First-principles data

O vacancy near the interface between monoclinic ZrO2(001) and amorphous SiO2, ZrO2 on top, 1.8 Å from interface 2 on the m-ZrO2 side, 3-fold Zr-coordinated site by HISS (remark: one site in one model; shallow levels aren't counted) => stable charge state (EF at VBM of monoclinic ZrO2) 2 e, q_stable (EF at CBM of m-ZrO2) -1 e